Compound; Space group; System; Method; Remark; Result
IrCu; Pm-3m; -; WC; doubtful; magnetic moment 0.26 μB/atom
Mo₂Fe; Fmmm; uniaxially strained by +1% along [001]; DFT (PBE); -; "lattice constant a 3.137 Å; lattice constant b 4.265 Å; lattice constant c 12.99 Å; density 9.467 g/cm³; mean distance to the nearest neighbour 2.619 Å; shortest distance from Fe to its first shell of neighbours 2.619 Å"
InAlO₃; R3m; -; DFT (PBE); -; electron effective mass 0.26 m_e
PdNiSi₂; Pmc2₁; -; DFT (PBE); -; longest distance from Pd to its first shell of neighbours 2.818 Å